Computed values

[revTPSS] β-tellurium(I) iodide, two-dimensional structure, N = 2 layers: ionization potential (IP) = 5.86 eV
[DFT-HSE06] PbAl2ZrO6 (P-3m1), (11-20) surface, 3.4 Å film: ionization potential (IP) = 5.71 eV
[HSE12s] PdSe₆I₂, arsenic-on-selenium substitution (site 2 of 3) in a sheet, 1-in-24 replacement: ionization potential (IP) = 6.32 eV
[DFT-r2SCAN] Cd2Hg2ZnSe5 (I-4m2), (100) surface, 4.2 Å film: ionization potential (IP) = 5.62 eV
[DFT (LDA)] MgLa2O4 (Cmce), (110) surface, 10.0 Å film: ionization potential (IP) = 5.03 eV
[DFT-r2SCAN] SbAlTe₃ (010) (P2₁/m, No. 11), 8.1 Å slab: ionization potential (IP) = 5.46 eV
[DFT-r2SCAN] KLi₂AsBr₆ (11-20) (R-3, No. 148), 10.0 Å slab: ionization potential (IP) = 6.87 eV
[DFT (LDA)] orthorhombic caesium permanganate (001) (Pnma, No. 62), 4.0 Å slab: ionization potential (IP) = 7.23 eV
[HSEsol] PtTeSe₄, neutral antisite platinum on the selenium sublattice (next to 2 Pt and 1 Te) in a sheet, 36-atom host supercell (remark: doubtful): ionization potential (IP) = 5.46 eV
[DFT-r2SCAN] InGaAlAs₃ (11-20) (P3m1, No. 156), 6.2 Å slab: ionization potential (IP) = 5.36 eV
[DFT-r2SCAN] potassium hexafluorophosphate (KPF₆) (R-3, No. 148), (11-20) slab, 7.3 Å slab: ionization potential (IP) = 9.71 eV
[TASK] RhPoAt (C2/m, No. 12), two-dimensional structure, thickness 1 layer: ionization potential (IP) = 4.66 eV
[DFT-r2SCAN] RbMoPO₅Cl (100) (P4/nmm, No. 129), 6.5 Å slab: ionization potential (IP) = 5.05 eV
[DFT (LDA)] Ca4BiTe2I (I4/mmm), (100) surface, 12.7 Å film: ionization potential (IP) = 4.50 eV
[DFT (LDA)] InSb2S4F, As substituting for Sb (5-fold site) in a sheet, 1 in 8 (remark: doubtful): ionization potential (IP) = 6.15 eV
[WC] Rb₂PdCl₃I (110) (Amm2, No. 38), 6.2 Å slab: ionization potential (IP) = 5.22 eV
[HISS] Sr₂MgBi₂ (110) (Cmc2₁, No. 36), 9.4 Å slab: ionization potential (IP) = 3.41 eV
[DFT-HSE06] CdSnBi₂ (110) (I-42d, No. 122), 7.1 Å slab: ionization potential (IP) = 4.53 eV
[DFT-PBEsol] silver tetrathioarsenate (Ag₃AsS₄) (Pmn2₁, No. 31), (100) slab, 11.6 Å slab: ionization potential (IP) = 5.62 eV
[DFT-HSE06] SrPdTe (110) (I4₁md, No. 109), 14.1 Å slab: ionization potential (IP) = 4.02 eV
[DFT (LDA)] ordered Mg₀.₅Zn₀.₅Se₀.₇₅Te₀.₂₅ (010) (Cm, No. 8), 10.4 Å slab: ionization potential (IP) = 5.95 eV
[HISS+SOC] lithium metaplumbate (Li₂PbO₃), (010) slab, t ≈ 14 Å, outermost Pb atoms replaced with Cr (remark: doubtful: this k-mesh is coarse for a metal): ionization potential (IP) = 7.41 eV
[r2SCAN+D4] Cu2O (Cmcm), (100) surface, 3.7 Å film: ionization potential (IP) = 5.35 eV; vs measured: Cu2O (Pn-3m): ionisation energy = 5.15 eV (photoemission threshold)
[optB86b-vdW] ordered CdS₀.₅Se₀.₅ (110) (I4₁/amd, No. 141), 7.8 Å slab: ionization potential (IP) = 5.27 eV